Computed values

## NbMnRh₆ (Fm3̄m, #225)
GGA-PBE results
net magnetic moment μ: 0.3 Bohr magnetons per atom

## gallium antimonate (GaSbO₄) (P2₁/c, #14)
HSE06 results
calculated band gap: 3.2 eV

## Nb2CN (P-6m2)
r2SCAN+rVV10 results
net magnetic moment μ: 0.0 Bohr magnetons per atom

## AgSiAsTe (Pca21)
r²SCAN results
ρ: 5.48 g cm⁻³
signed distance to the hull of all other phases (positive above): 45 meV/atom
E_coh: 3.24 eV/atom

## vacancy-ordered double perovskite cesium tellurium chloride
LDA results
1/α at 30.4 nm (TDDFT): 85.9 nm
1/α at 58.4 nm (TDDFT): 12.2 nm
reflectivity at 30.4 nm (TDDFT): 0.27 %
reflectivity at 58.4 nm (TDDFT): 10.9 %
1/e absorption depth at 30.4 nm normalised to that at 58.4 nm: 7.0

## CsLuF4 (P4/nmm)
r²SCAN results
heat of formation: -3.9 eV/atom

## rhombohedral lanthanum tungsten nitride
at 0 K, r2SCAN results
maximum clamped Pockels coefficient r^S: 23.47 pm/V
maximum clamped electro-optic figure of merit n³r: 878.7 pm/V
best-direction ratio of clamped n³r to the dielectric constant along the field: 16.80 pm/V

## CuTh₂Te₆ (Pm, #6)
r2SCAN+rVV10, from the Fermi surface results
average plasma frequency: 3.78 eV

## Ca3Cu2FeN4 (Pmmm)
r²SCAN results
heat of formation: -0.5 eV/atom

## Li₂SeCl₆ (P1, #1), gap: HSE06, wavelength: 589, thickness: 500
r2SCAN+rVV10 with independent particles and HSE06's gap results
electronic contribution to the relative permittivity at the independent-particle level: 4.60

## CaIrP (P2₁3, #198)
linear response in PBEsol results
electron-phonon mass enhancement parameter λ: 0.27

## CsKCd₃O₄ (Cm, #8)
r²SCAN results
remark: without LO-TO splitting
ω_max(Γ): 545 cm^-1

## Tl₂TiF₆ (P3̄m1, #164)
HSE06 results
net magnetic moment μ: 0.0 Bohr magnetons per atom

## Ti₂O₃(CNO)₂ (P1̄, #2)
rev-vdW-DF2 results
V/N: 13 Å³ per atom

## HfCdBi (P4/nmm, #129)
r²SCAN results
calculated band gap: 0.0 eV

## Ba₃WO₅Cl₂ (Amm2, #38)
r2SCAN+rVV10 results
ε(0): 11

## Tl4OBr2 (I4/mmm)
r²SCAN results
heat of formation: -0.7 eV/atom

## YPdGe (Imm2, #44)
PBEsol, Reuss's bound at 300 K results
PBEsol Reuss bulk modulus KR at 300 K: 109.2 GPa

## Ba₂HOI (Cmme, #67)
r2SCAN+rVV10 results
calculated minimum direct energy gap: 3.97 eV

## Be₂VO₃F₃ (P2₁, #4)
r²SCAN results
heat of formation: -3.0 eV/atom

## LiMg₂Ga (Fm3̄m, #225)
r²SCAN results
bandwidth of hyperbolic dispersion: 0.00 eV
CIE 1976 a,b chroma: 4
color coordinate L*: 89
red–green coordinate a*: -2
yellowness (b*): -4
smallest principal plasma frequency ħω_p: 3.79 eV

## BaPb(BO₃)₂ (R3̄, #148)
r2SCAN, at 300 K with vibrations results
mean atomic volume at T = 300 K (r²SCAN, lattice vibrations included): 13.83 Å³ per atom

## Sc₃AsO₆ (P3̄, #147)
r2SCAN+D4 results
min. optical phonon freq. (Γ point): 23 cm^-1
maximum phonon frequency ω_max at Γ (with NAC): 785 cm^-1
minimum eigenvalue of the static dielectric tensor: 8.15

## Li₅BCH₂ (P6̄m2, #187)
r²SCAN results
r2SCAN electron-phonon resistivity at 300 K in the lowest-resistivity direction: 13.10 micro-ohm cm
maximum-to-minimum directional resistivity ratio from the r²SCAN functional: 61.15
phonon-limited resistivity at 77 K from the Ziman formula (r2SCAN): 1.67 micro-ohm cm
temperature coefficient of the phonon-limited resistivity at 300 K: 0.44 % per K
Drude mean free time of electrons at 300 K from the r2SCAN functional: 15.8 fs
unscreened plasma frequency ωp from the r²SCAN functional: 3.99 eV

## orthorhombic silicon disulfide
r2SCAN+rVV10 with independent particles and HSE06's gap results
electronic contribution to the relative permittivity at the independent-particle level: 4.30
Vd: 27.3
polarization anisotropy of the absorption onset: 0.35 eV
photovoltaic efficiency limit for an absorber thickness of 500 nm: 0.0 %
optical absorption coefficient α at 589 nm: 0.00 per μm

## FeSnSe₂ (Pmmn, #59)
r2SCAN, averaged at 300 K results
average hole effective mass: 0.18 m₀

## LiGaTeCl₂ (Pmn2₁, #31)
r2SCAN with spin-orbit coupling results
valley splitting at the valence band maximum (r2SCAN): 0.000 meV

## lanthanum diselenide (LaSe₂) (P2₁/c, #14), temperature: 300
Boltzmann equation in PET-MAD, on a structure that the potential relaxed and DFT didn't results
relative coherence contribution to the lattice thermal conductivity at 300 K (BTE, machine-learned potential): 6 %
four-phonon scattering rate normalized to the total rate for heat-carrying phonons at 300 K (BTE with MLP force constants): 7 %
Λ50 at 300 K (phonon BTE, MLIP): 16.5 nm

## MoO₂(TeO₃) (P2₁, #4)
HSE06 results
calculated band gap: 3.7 eV

## Tl₄BaV₂O₈ (I4₁/a, #88)
r2SCAN+rVV10 results
orientation-averaged dn/dp: 38.49 10⁻³ per GPa
maximum acousto-optic figure of merit M2 for longitudinal waves: 79.7 10⁻¹⁵ s³/kg
maximum n⁷p²/(ρv) for Brillouin scattering: 1060.1 10⁻⁹ m² s/kg

## SrPtSn (Pnma, #62)
r2SCAN+rVV10 results
calculated band gap: 0.0 eV

## Sr2Mg2Rh (P21/m), wavelength: 633, thickness: 10
GGA-PBEsol results
spectrally averaged (400–700 nm) volume-normalised absorption of a small nanosphere in water: 33.8 μm² per μm³
spectrally averaged (700–1350 nm) volume-normalised absorption of a small nanosphere in water: 7.5 μm² per μm³
⟨ε2^inter⟩ (λ = 800–2500 nm): 35.8